Computed values

| Compound | Space group | System | Functional | Remark | Result |
|---|---|---|---|---|---|
| amorphous In-Ga oxide (In:Ga = 3:1) | - | O atom (bonded to 4 In; 2.63 Å from the defect) at interstitial H (charge -1; as a hydroxyl; nearest metals In at 2.5 Å, In at 2.7 Å, In at 2.7 Å, In at 2.7 Å and In at 2.8 Å) | HSE06 on r²SCAN geometries | such values missed their lab check; a learned potential made the glass; it may ionize in a larger cell; metals trap two of the electrons, and in HSE06 such forms are almost never as stable as charge +1 | ¹⁷O quadrupolar coupling constant C_Q 3.25 MHz |
| copper | #225 | freestanding 0.76-nm-thick (110)-oriented thin film, 6 atomic layers, with 5.5 F atoms/nm² adsorbed in an ordered layer on the top face, 300 K, current along [001] | DFT (r2SCAN) | not checked against measurements | ballistic Landauer conductance per unit width at μ − E_F = -0.2 eV 6.88 G₀/nm; ballistic Landauer conductance per unit width at μ − E_F = -0.1 eV 7.47 G₀/nm; ballistic Landauer conductance per unit width at μ − E_F = +0.1 eV 8.53 G₀/nm; ballistic Landauer conductance per unit width at μ − E_F = +0.2 eV 7.75 G₀/nm |
| acid hydrolysis of the Si–N bond in SiH3-NHSiH3 (a cluster model of H-rich nitride or polysilazane) by H3O⁺ in aqueous solution | - | 3 further explicit waters, etchant at 1 mol/L, associative path | ωB97M-V/C-PCM//B3LYP-D4 | this method missed its lab check; the change with temperature is unreliable; rough, as its top isn't a saddle; ωB97M-V's Si-N barriers are far below those from measured etch rates | per-bond log10 TST rate (rate in s⁻¹) for 1 M etchant at T = 80 °C 6.8; per-bond log10 TST rate (rate in s⁻¹) for 1 M etchant at T = 160 °C 6.4 |
| an isolated pair of neutral He and Se atoms | - | lowest electronic state found, relative to the separate atoms | scalar-relativistic ωB97M-V | not checked against measurements | two-body interaction energy at 2.2 Å separation 0.364 eV; two-body interaction energy at 2.4 Å separation 0.177 eV; two-body interaction energy at 2.6 Å separation 0.083 eV; two-body interaction energy at 2.8 Å separation 0.037 eV |
| second transition state in the aqueous oxidation of the Ga-N bond of GaCl2(H2O)-NH2 (a cluster model of GaN) by H2O2 | - | 3 further explicit waters, etchant at 1 mol/L, multistep oxidation; at this point: Ga-O forms, N-O forms, Ga-N breaks and O-O breaks | B3LYP-D4/C-PCM | - | d(Ga–N) for the bond to the leaving group 3.289 Å; abs(ν_imag) 401 cm⁻¹; length of the partially formed Ga-O bond 2.020 Å; ∠(forming bond, bond to LG) 92 deg |
| gaseous BCl2SiH3 | - | - | ωB97X-D3(BJ) | - | dipole moment 0.51 D |
| amorphous InGaZnO4 with an OH coverage of 6.9 nm⁻² | - | etch step *Ga + *OH + HI(g) → *Ga-I + H2O(g) (HI turning OH into H2O, with its I going to Ga), 1.16 nm² cell | RPBE//r²SCAN+rVV10 | not checked against measurements; no saddle was found; one patch of a glass that a learned potential made; the barrier from the intact adsorbed state is unknown; the surface is metastable, as it has a lower form | overall energy barrier, desorption included (largest energy rise from any state to any later state) 0.33 eV |
| clean Ru(0001) | - | ordered monolayer of the phosphonic acid C4H11O3P (R-PO(OH)2 → RPO3H* + ½ H2, R = butyl), 4.54 molecules per nm², 2 per cell | r²SCAN+rVV10 on rev-vdW-DF2 geometries | this kind of calculation missed its lab check; such changes were mostly too negative | work function shift ΔΦ on coating -2.69 eV |